Calculated properties

Formula  Symmetry  Theory  Result
Li2CeN2  P-3m1  r2SCAN  average Bader charge of Li 0.86 e; average Bader charge of Ce 1.96 e; average Bader charge of N -1.84 e
NaYb(CO3)2  Pmc21  r2SCAN  average Bader charge of Na 0.89 e; average Bader charge of Yb 2.23 e; average Bader charge of C 2.38 e; average Bader charge of O -1.31 e
Ti2CoIr9  P4/mmm  r2SCAN  average Bader charge of Ti 1.64 e; average Bader charge of Co 0.65 e; average Bader charge of Ir -0.44 e
V4AuZnC2  P-6m2  r2SCAN  average Bader charge of V 1.27 e; average Bader charge of Au -0.85 e; average Bader charge of Zn -0.55 e; average Bader charge of C -1.83 e